Computed values

Sc4TeSe3 (space group Pmmm), neutral Se-on-Te antisite, 32-atom cell, from the pure elements / DFT (PBEsol) / formation enthalpy -1.20 eV
Ru2Si2Yb (space group I4/mmm), neutral ruthenium vacancy (VRu), 25 atoms per supercell, pure elements as reference / DFT (PBEsol) / formation enthalpy 2.27 eV
Mg2Pb2SnS5 (space group R3m), neutral Pb vacancy (site 1 of 2), 30-atom cell, from the pure elements / r2SCAN+SOC (remark: doubtful: it includes the strain energy of another functional's geometry) / formation enthalpy 0.53 eV
Ag2InY5 (space group I4/mcm), neutral yttrium vacancy (VY) (14-fold site), 32 atoms per supercell, pure elements as reference / DFT (PBEsol) / formation enthalpy 1.67 eV
ScPtAu (space group I4mm), neutral Au vacancy, 27-atom cell, from the pure elements / LDA+SOC / formation enthalpy 1.46 eV
Mg9LaSc2 (space group C2/m), neutral Mg vacancy (10-fold site), 36-atom cell, from the pure elements / BEEF-vdW (remark: doubtful: it includes the strain energy of another functional's geometry) / formation enthalpy 0.97 eV
Sc4Se3Si (space group I4/mmm), neutral silicon-on-selenium antisite (SiSe) (site 2 of 2), 32 atoms per supercell, pure elements as reference / MS-PBEl (remark: doubtful: it includes the strain energy of another functional's geometry) / formation enthalpy 1.70 eV
InGa5Te3Se3, neutral Se-on-Te antisite (site 1 of 3) in a sheet, 36-atom cell, from the pure elements / r2SCAN meta-GGA / formation enthalpy -0.49 eV
In5Sn2Bi4 (space group P2/m), neutral Sn vacancy, 33-atom cell, from the pure elements / r2SCAN meta-GGA (remark: doubtful: it includes the strain energy of another functional's geometry) / formation enthalpy -0.36 eV
AlCu4Sc (space group F-43m), neutral copper-on-scandium antisite (CuSc), 24 atoms per supercell, pure elements as reference / optB88-vdW (remark: doubtful: it includes the strain energy of another functional's geometry) / formation enthalpy 1.78 eV
InPd3 (space group P63/mmc), neutral palladium vacancy (VPd), in the palladium-rich limit, using a cell of 24 atoms / MS-B86bl (remark: doubtful: it includes the strain energy of another functional's geometry) / formation enthalpy 1.13 eV
In4GaAl3P8 (space group Cm), neutral In vacancy (site 3 of 3), 32-atom cell, from the pure elements / DFT (PBEsol) / formation enthalpy 3.06 eV
Al4MnNi2 (space group R-3m), neutral nickel vacancy (VNi), 28 atoms per supercell, pure elements as reference / r2SCAN meta-GGA / formation enthalpy 2.43 eV
Ga5Al2P4Sb3 (space group Cm), neutral P vacancy (site 4 of 4), 42-atom cell, from the pure elements / r2SCAN meta-GGA (remark: doubtful) / formation enthalpy 3.17 eV
half-Heusler AsHfRh, neutral native rhodium interstitial (Rh_{i}), 24 atoms per supercell, pure elements as reference / r2SCAN meta-GGA / formation enthalpy 2.07 eV
GaNb4Ni (space group P4/mcc), neutral niobium vacancy (VNb), 24 atoms per supercell, pure elements as reference / DFT-LDA (remark: doubtful: it includes the strain energy of another functional's geometry) / formation enthalpy 3.76 eV